{"compound": "MgS", "space_group": "R3m", "method": "r2SCAN meta-GGA", "average phonon frequency of the Mg atoms [1/cm]": 261, "average phonon frequency of the S atoms [1/cm]": 237}
{"compound": "LaHfSbO6", "space_group": "P-31c", "method": "r2SCAN meta-GGA", "average phonon frequency of the La atoms [1/cm]": 117, "average phonon frequency of the Hf atoms [1/cm]": 156, "average phonon frequency of the Sb atoms [1/cm]": 241, "average phonon frequency of the O atoms [1/cm]": 435}
{"compound": "PbDyCuSe3", "space_group": "Pnma", "method": "r2SCAN meta-GGA", "average phonon frequency of the Pb atoms [1/cm]": 46, "average phonon frequency of the Dy atoms [1/cm]": 100, "average phonon frequency of the Cu atoms [1/cm]": 112, "average phonon frequency of the Se atoms [1/cm]": 134}
{"compound": "monoclinic Na3HoCl6", "space_group": "No. 14", "method": "r²SCAN+rVV10", "average phonon frequency of the Na atoms [1/cm]": 140, "average phonon frequency of the Ho atoms [1/cm]": 109, "average phonon frequency of the Cl atoms [1/cm]": 152}
{"compound": "tetragonal MgGaAlTe4", "space_group": "No. 82", "method": "r²SCAN+rVV10", "average phonon frequency of the Mg atoms [1/cm]": 227, "average phonon frequency of the Ga atoms [1/cm]": 160, "average phonon frequency of the Al atoms [1/cm]": 283, "average phonon frequency of the Te atoms [1/cm]": 101}
{"compound": "orthorhombic chrome carbide", "method": "r2SCAN meta-GGA", "average phonon frequency of the Cr atoms [1/cm]": 276, "average phonon frequency of the C atoms [1/cm]": 534}
{"compound": "cubic Tl2TiCl6", "space_group": "No. 225", "method": "r²SCAN+rVV10", "average phonon frequency of the Tl atoms [1/cm]": 32, "average phonon frequency of the Ti atoms [1/cm]": 239, "average phonon frequency of the Cl atoms [1/cm]": 164}
{"compound": "hexagonal LiMg(NH3)2(BH4)3", "space_group": "No. 176", "method": "r2SCAN meta-GGA", "average phonon frequency of the Li atoms [1/cm]": 216, "average phonon frequency of the Mg atoms [1/cm]": 257, "average phonon frequency of the B atoms [1/cm]": 566, "average phonon frequency of the N atoms [1/cm]": 535, "average phonon frequency of the H atoms [1/cm]": 1440}
{"compound": "Sm2ReO5", "space_group": "P4/n", "method": "r2SCAN meta-GGA", "average phonon frequency of the Sm atoms [1/cm]": 138, "average phonon frequency of the Re atoms [1/cm]": 201, "average phonon frequency of the O atoms [1/cm]": 423}
{"compound": "monoclinic KLaP2S6", "space_group": "No. 14", "method": "r2SCAN meta-GGA", "average phonon frequency of the K atoms [1/cm]": 101, "average phonon frequency of the La atoms [1/cm]": 99, "average phonon frequency of the P atoms [1/cm]": 418, "average phonon frequency of the S atoms [1/cm]": 235}
{"compound": "monoclinic MgNiSi2O6", "space_group": "No. 15", "method": "r²SCAN+U", "average phonon frequency of the Mg atoms [1/cm]": 308, "average phonon frequency of the Ni atoms [1/cm]": 231, "average phonon frequency of the Si atoms [1/cm]": 586, "average phonon frequency of the O atoms [1/cm]": 528}
{"compound": "monoclinic NaSr2IO6", "space_group": "No. 14", "method": "r2SCAN meta-GGA", "average phonon frequency of the Na atoms [1/cm]": 240, "average phonon frequency of the Sr atoms [1/cm]": 129, "average phonon frequency of the I atoms [1/cm]": 282, "average phonon frequency of the O atoms [1/cm]": 429}